Computed values

Q: What does DFT-HSE06 give for Si interstitial defect near the interface between SiO2 and the underlying Si3N4 (on the amorphous SiO2 side of interface 1 at 0.5 Å, 1 N + 3 O neighbours in the +2 state and 1 O + 1 Si in the -1 state) (remark: one site in one model; shallow levels aren't counted; includes a wider rearrangement of the stack; probably a metastable form; the defect moves or rebonds away from this site)?
A: The stable charge with the Fermi level at the VBM of amorphous Si3N4 is 2 e.

Q: What does TASK give for nitrogen vacancy near the a-Al2O3/a-Si3N4 interface (interface 2, depth 5.2 Å into a-Si3N4, 3 silicon neighbors) (remark: one site in one model; shallow levels aren't counted; the defect moves or rebonds away from this site; its rebonding leaves an atom further out short of a bond)?
A: The stable charge with the Fermi level at the VBM of amorphous Si3N4 is 3 e and the stable charge with the Fermi level at the CBM of amorphous Si3N4 is -3 e.